Computed values

formula & symmetry & method & result \\
\hline
Ti4ZnGa11 & P4mm & r2SCAN meta-GGA & titanium 3d occupation number per atom 3.1; centre of gravity of the occupied Ti 3d states with respect to the Fermi energy -1.89 eV; zinc 3d occupation number per atom 9.9; centre of gravity of the occupied Zn 3d states with respect to the Fermi energy -7.70 eV; gallium 4s occupation number per atom 1.1; centre of gravity of the occupied Ga 4s states with respect to the Fermi energy -6.76 eV \\
MnTi2O5 & C2/c & r2SCAN+U & manganese 3d occupation number per atom 5.1; centre of gravity of the occupied Mn 3d states with respect to the top of the valence band -2.55 eV; titanium 3d occupation number per atom 1.9; centre of gravity of the occupied Ti 3d states with respect to the top of the valence band -4.70 eV; oxygen 2p occupation number per atom 5.0; centre of gravity of the occupied O 2p states with respect to the top of the valence band -4.00 eV \\
C26H30Cl2F2N4O2Pd & P-1 & r2SCAN+rVV10 & nitrogen 2p occupation number per atom 3.5; centre of gravity of the occupied N 2p states with respect to the top of the valence band -5.25 eV; hydrogen 1s occupation number per atom 0.7; centre of gravity of the occupied H 1s states with respect to the top of the valence band -5.29 eV; palladium 4d occupation number per atom 8.7; centre of gravity of the occupied Pd 4d states with respect to the top of the valence band -1.60 eV \\
Cs2KSbCl6 & P2_1/c & r2SCAN+rVV10 & cesium 5p occupation number per atom 6.0; centre of gravity of the occupied Cs 5p states with respect to the top of the valence band -7.02 eV; potassium 3p occupation number per atom 6.0; centre of gravity of the occupied K 3p states with respect to the top of the valence band -12.16 eV; antimony 5s occupation number per atom 2.0; centre of gravity of the occupied Sb 5s states with respect to the top of the valence band -6.86 eV \\
Ti2Nb3Sn2 & C2/m & r2SCAN meta-GGA & tin 5p occupation number per atom 2.9; centre of gravity of the occupied Sn 5p states with respect to the Fermi energy -3.20 eV \\
Tl4PbCl6 & R-3c & r2SCAN+rVV10 & thallium 6s occupation number per atom 1.9; centre of gravity of the occupied Tl 6s states with respect to the top of the valence band -3.36 eV; thallium 6p occupation number per atom 0.7; lead 6s occupation number per atom 1.9; centre of gravity of the occupied Pb 6s states with respect to the top of the valence band -6.01 eV; lead 6p occupation number per atom 1.3 \\
Sc6C3Se2 & C2/m & r2SCAN meta-GGA & scandium 3d occupation number per atom 1.8; centre of gravity of the occupied Sc 3d states with respect to the Fermi energy -2.84 eV; carbon 2p occupation number per atom 3.5; centre of gravity of the occupied C 2p states with respect to the Fermi energy -2.37 eV; selenium 4p occupation number per atom 4.8; centre of gravity of the occupied Se 4p states with respect to the Fermi energy -4.38 eV \\
SrRh4Sb12 & Im-3 & r2SCAN meta-GGA & rhodium 4d occupation number per atom 8.4; centre of gravity of the occupied Rh 4d states with respect to the Fermi energy -3.46 eV; antimony 5s occupation number per atom 1.7; centre of gravity of the occupied Sb 5s states with respect to the Fermi energy -10.02 eV; antimony 5p occupation number per atom 3.3; centre of gravity of the occupied Sb 5p states with respect to the Fermi energy -3.80 eV \\
CeB2C & R-3m & r2SCAN meta-GGA & cerium 5d occupation number per atom 2.0; centre of gravity of the occupied Ce 5d states with respect to the Fermi energy -3.64 eV; cerium 4f occupation number per atom 1.0; centre of gravity of the occupied Ce 4f states with respect to the Fermi energy -0.84 eV; boron 2p occupation number per atom 2.3; centre of gravity of the occupied B 2p states with respect to the Fermi energy -4.47 eV \\
SrThP2S8 & P4_2/mbc & r2SCAN+rVV10 & thorium 6d occupation number per atom 2.2; thorium 5f occupation number per atom 0.6; centre of gravity of the occupied Th 5f states with respect to the top of the valence band -1.44 eV; phosphorus 3p occupation number per atom 2.8; sulfur 3p occupation number per atom 4.6; centre of gravity of the occupied S 3p states with respect to the top of the valence band -2.09 eV \\
SrRhCuSb2 & P4/nmm & r2SCAN meta-GGA & antimony 5p occupation number per atom 3.8; centre of gravity of the occupied Sb 5p states with respect to the Fermi energy -3.57 eV \\
Sc6RuAl & I4/mmm & r2SCAN meta-GGA & scandium 3d occupation number per atom 1.8; centre of gravity of the occupied Sc 3d states with respect to the Fermi energy -1.29 eV; ruthenium 4d occupation number per atom 7.5; centre of gravity of the occupied Ru 4d states with respect to the Fermi energy -2.20 eV; aluminum 3p occupation number per atom 2.6; centre of gravity of the occupied Al 3p states with respect to the Fermi energy -2.40 eV \\